Calculated properties

r²SCAN gives Sc3Ni8Ga in R3m a number of electrons in occupied 3d states per Sc atom of 2.0, an occupied Sc 3d band center relative to the Fermi level of -2.47 eV, a number of electrons in occupied 3d states per Ni atom of 8.9, an occupied Ni 3d band center relative to the Fermi level of -2.09 eV, a number of electrons in occupied 4s states per Ga atom of 1.3 and an occupied Ga 4s band center relative to the Fermi level of -7.13 eV.
r²SCAN+rVV10 gives Hg₂CdTe₂Se in Cmc2₁ a number of electrons in occupied 5d states per Hg atom of 10, an occupied Hg 5d band center relative to the Fermi level of -6.85 eV, a number of electrons in occupied 4d states per Cd atom of 10, an occupied Cd 4d band center relative to the Fermi level of -8.52 eV, a number of electrons in occupied 5s states per Te atom of 1.9 and an occupied Te 5s band center relative to the Fermi level of -11.16 eV.
r²SCAN gives Ba2GaO3F in P4/nmm a number of electrons in occupied 5p states per Ba atom of 5.9, a barycentre of the filled part of the Ba 5p band referenced to the valence band edge E_v of -10.87 eV, a number of electrons in occupied 4s states per Ga atom of 0.5, a barycentre of the filled part of the Ga 4s band referenced to the valence band edge E_v of -5.79 eV, a number of electrons in occupied 4p states per Ga atom of 0.8 and a barycentre of the filled part of the Ga 4p band referenced to the valence band edge E_v of -3.49 eV.
r²SCAN predicts that Zn₇Al₆ in R3̄m has a number of electrons in occupied 3d states per Zn atom of 9.9, an occupied Zn 3d band center relative to the Fermi level of -8.25 eV, a number of electrons in occupied 3p states per Al atom of 2.6 and an occupied Al 3p band center relative to the Fermi level of -4.44 eV.
r²SCAN gives Zr₅Zn₃ in P4/mmm a number of electrons in occupied 4d states per Zr atom of 3.3, an occupied Zr 4d band center relative to the Fermi level of -1.57 eV, a number of electrons in occupied 3d states per Zn atom of 9.9 and an occupied Zn 3d band center relative to the Fermi level of -7.32 eV.
r²SCAN predicts that Nb₂ZnIn in P4/mmm has a number of electrons in occupied 5p states per In atom of 2.6 and an occupied In 5p band center relative to the Fermi level of -3.19 eV.
r²SCAN gives La₂Ir₄InSn₃ in P4̄m2 a number of electrons in occupied 5d states per La atom of 2.0, an occupied La 5d band center relative to the Fermi level of -2.55 eV, a number of electrons in occupied 4f states per La atom of 0.2, an occupied La 4f band center relative to the Fermi level of -1.72 eV, a number of electrons in occupied 5d states per Ir atom of 8.2 and an occupied Ir 5d band center relative to the Fermi level of -2.52 eV.
r²SCAN gives BaNiAgP in P4/nmm a number of electrons in occupied 3p states per P atom of 4.3 and an occupied P 3p band center relative to the Fermi level of -3.91 eV.
r²SCAN gives La₄IrPt in C2/c a number of electrons in occupied 5d states per Pt atom of 8.8 and an occupied Pt 5d band center relative to the Fermi level of -3.76 eV.
r²SCAN+rVV10 predicts that C₆H₅N₂O₆Rb in P2₁/c has a number of electrons in occupied 4p states per Rb atom of 6.0, a barycentre of the filled part of the Rb 4p band referenced to the valence band edge E_v of -8.60 eV, a number of electrons in occupied 2p states per C atom of 2.7, a barycentre of the filled part of the C 2p band referenced to the valence band edge E_v of -5.12 eV, a number of electrons in occupied 2p states per O atom of 4.6 and a barycentre of the filled part of the O 2p band referenced to the valence band edge E_v of -3.50 eV.
r²SCAN+rVV10 gives CsNa2LaCl6 in R3 a number of electrons in occupied 5p states per Cs atom of 6.0, a barycentre of the filled part of the Cs 5p band referenced to the valence band edge E_v of -5.66 eV, a number of electrons in occupied 5d states per La atom of 1.5, a number of electrons in occupied 4f states per La atom of 0.2, a barycentre of the filled part of the La 4f band referenced to the valence band edge E_v of -0.66 eV and a number of electrons in occupied 3p states per Cl atom of 5.6.
r²SCAN+U predicts that AcVO₃ in Imma has a number of electrons in occupied 6d states per Ac atom of 1.1, a barycentre of the filled part of the Ac 6d band referenced to the valence band edge E_v of -4.73 eV, a number of electrons in occupied 5f states per Ac atom of 0.4, a barycentre of the filled part of the Ac 5f band referenced to the valence band edge E_v of -4.21 eV, a number of electrons in occupied 3d states per V atom of 3.1 and a barycentre of the filled part of the V 3d band referenced to the valence band edge E_v of -2.64 eV.
r²SCAN+rVV10 gives C₃₂H₃₄N₄O₆ in P1̄ a number of electrons in occupied 2p states per N atom of 3.4 and a barycentre of the filled part of the N 2p band referenced to the valence band edge E_v of -4.20 eV.
r²SCAN+U+rVV10 gives ZnMnBr₄ in R3̄m a number of electrons in occupied 3d states per Zn atom of 10, a barycentre of the filled part of the Zn 3d band referenced to the valence band edge E_v of -5.99 eV, a number of electrons in occupied 3d states per Mn atom of 5.2, a barycentre of the filled part of the Mn 3d band referenced to the valence band edge E_v of -3.20 eV, a number of electrons in occupied 4p states per Br atom of 5.6 and a barycentre of the filled part of the Br 4p band referenced to the valence band edge E_v of -2.20 eV.
r²SCAN predicts that La4AuZn3 in P4/mmm has a number of electrons in occupied 5d states per La atom of 2.5, an occupied La 5d band center relative to the Fermi level of -1.71 eV, a number of electrons in occupied 4f states per La atom of 0.2, an occupied La 4f band center relative to the Fermi level of -1.21 eV, a number of electrons in occupied 5d states per Au atom of 9.6 and an occupied Au 5d band center relative to the Fermi level of -4.91 eV.
r²SCAN predicts that YNiZn₃ in P2₁/m has a number of electrons in occupied 4d states per Y atom of 2.6, an occupied Y 4d band center relative to the Fermi level of -2.09 eV, a number of electrons in occupied 3d states per Ni atom of 9.0, an occupied Ni 3d band center relative to the Fermi level of -1.79 eV, a number of electrons in occupied 3d states per Zn atom of 10 and an occupied Zn 3d band center relative to the Fermi level of -7.32 eV.
r²SCAN+rVV10 gives C₁₁H₁₂ClNO₄ in P1̄ a number of electrons in occupied 2p states per N atom of 3.5, a barycentre of the filled part of the N 2p band referenced to the valence band edge E_v of -6.83 eV, a number of electrons in occupied 3p states per Cl atom of 5.7 and a barycentre of the filled part of the Cl 3p band referenced to the valence band edge E_v of -0.91 eV.
r²SCAN predicts that Ba₅B₄TeO₁₄ in P4/mnc has a number of electrons in occupied 5p states per Te atom of 1.3, a barycentre of the filled part of the Te 5p band referenced to the valence band edge E_v of -5.91 eV, a number of electrons in occupied 2p states per O atom of 5.1 and a barycentre of the filled part of the O 2p band referenced to the valence band edge E_v of -2.32 eV.
r²SCAN gives CsTaTeO₆ in P312 a number of electrons in occupied 5p states per Te atom of 1.2, a barycentre of the filled part of the Te 5p band referenced to the valence band edge E_v of -4.98 eV, a number of electrons in occupied 2p states per O atom of 4.9 and a barycentre of the filled part of the O 2p band referenced to the valence band edge E_v of -1.96 eV.
r²SCAN predicts that TlWSbO₆ in Ima2 has a number of electrons in occupied 6s states per Tl atom of 1.9, a barycentre of the filled part of the Tl 6s band referenced to the valence band edge E_v of -2.22 eV, a number of electrons in occupied 6p states per Tl atom of 0.4, a barycentre of the filled part of the Tl 6p band referenced to the valence band edge E_v of -2.14 eV, a number of electrons in occupied 5d states per W atom of 3.1 and a barycentre of the filled part of the W 5d band referenced to the valence band edge E_v of -4.18 eV.
r²SCAN predicts that Ba₄EuPd₃O₁₂ in C2/m has a number of electrons in occupied 5p states per Ba atom of 5.9, an occupied Ba 5p band center relative to the Fermi level of -11.10 eV, a number of electrons in occupied 5d states per Eu atom of 1.5, an occupied Eu 5d band center relative to the Fermi level of -2.93 eV, a number of electrons in occupied 4f states per Eu atom of 6.1 and an occupied Eu 4f band center relative to the Fermi level of -1.40 eV.
r²SCAN predicts that SrCa₂SnH₂ in Cmcm has a number of electrons in occupied 5s states per Sn atom of 1.7, a barycentre of the filled part of the Sn 5s band referenced to the valence band edge E_v of -6.40 eV, a number of electrons in occupied 5p states per Sn atom of 4.5, a barycentre of the filled part of the Sn 5p band referenced to the valence band edge E_v of -0.94 eV, a number of electrons in occupied 1s states per H atom of 1.6 and a barycentre of the filled part of the H 1s band referenced to the valence band edge E_v of -4.03 eV.
r²SCAN predicts that Ti₂CuZn₃ in Pmm2 has a number of electrons in occupied 3d states per Ti atom of 3.1, an occupied Ti 3d band center relative to the Fermi level of -1.60 eV, a number of electrons in occupied 3d states per Cu atom of 9.7, an occupied Cu 3d band center relative to the Fermi level of -3.35 eV, a number of electrons in occupied 3d states per Zn atom of 9.9 and an occupied Zn 3d band center relative to the Fermi level of -7.43 eV.
r²SCAN gives Sc6AsTe3Se2 in C2/m a number of electrons in occupied 3d states per Sc atom of 1.9, an occupied Sc 3d band center relative to the Fermi level of -2.88 eV, a number of electrons in occupied 4s states per As atom of 1.5, an occupied As 4s band center relative to the Fermi level of -11.87 eV, a number of electrons in occupied 4p states per As atom of 4.1 and an occupied As 4p band center relative to the Fermi level of -3.76 eV.
r²SCAN predicts that kojonenite (Pd₇SnTe₂) has a number of electrons in occupied 5s states per Te atom of 1.7, an occupied Te 5s band center relative to the Fermi level of -12.92 eV, a number of electrons in occupied 5p states per Te atom of 4.1 and an occupied Te 5p band center relative to the Fermi level of -4.89 eV.
r²SCAN+rVV10 predicts that C11H16N2O3 in P-1 has a number of electrons in occupied 2p states per C atom of 2.7, a barycentre of the filled part of the C 2p band referenced to the valence band edge E_v of -5.67 eV, a number of electrons in occupied 1s states per H atom of 0.7, a barycentre of the filled part of the H 1s band referenced to the valence band edge E_v of -5.77 eV, a number of electrons in occupied 2p states per O atom of 4.5 and a barycentre of the filled part of the O 2p band referenced to the valence band edge E_v of -4.06 eV.
r²SCAN predicts that La3Y2Sc in Cmmm has a number of electrons in occupied 3d states per Sc atom of 1.6 and an occupied Sc 3d band center relative to the Fermi level of -0.84 eV.
r²SCAN+rVV10 gives Ba₂PdAuP₂ in P6̄m2 a number of electrons in occupied 3p states per P atom of 4.4 and an occupied P 3p band center relative to the Fermi level of -2.54 eV.
r²SCAN predicts that Dy₅(BO₃)₂F₉ in C2/c has a number of electrons in occupied 2p states per F atom of 5.6 and a barycentre of the filled part of the F 2p band referenced to the valence band edge E_v of -3.03 eV.
r²SCAN gives Hf₂NiRh in P2₁/m a number of electrons in occupied 5d states per Hf atom of 3.0, an occupied Hf 5d band center relative to the Fermi level of -2.55 eV, a number of electrons in occupied 3d states per Ni atom of 8.8, an occupied Ni 3d band center relative to the Fermi level of -2.18 eV, a number of electrons in occupied 4d states per Rh atom of 8.3 and an occupied Rh 4d band center relative to the Fermi level of -3.19 eV.
r²SCAN predicts that Zr2CoBi in P21/m has a number of electrons in occupied 4d states per Zr atom of 3.1, an occupied Zr 4d band center relative to the Fermi level of -1.98 eV, a number of electrons in occupied 3d states per Co atom of 7.8, an occupied Co 3d band center relative to the Fermi level of -2.21 eV, a number of electrons in occupied 6s states per Bi atom of 1.6 and an occupied Bi 6s band center relative to the Fermi level of -11.76 eV.
r²SCAN+rVV10 gives C₄H₄O₆Pb in P2₁2₁2₁ a number of electrons in occupied 6s states per Pb atom of 1.9, a barycentre of the filled part of the Pb 6s band referenced to the valence band edge E_v of -5.19 eV, a number of electrons in occupied 6p states per Pb atom of 0.9, a barycentre of the filled part of the Pb 6p band referenced to the valence band edge E_v of -3.95 eV, a number of electrons in occupied 1s states per H atom of 0.5 and a barycentre of the filled part of the H 1s band referenced to the valence band edge E_v of -6.22 eV.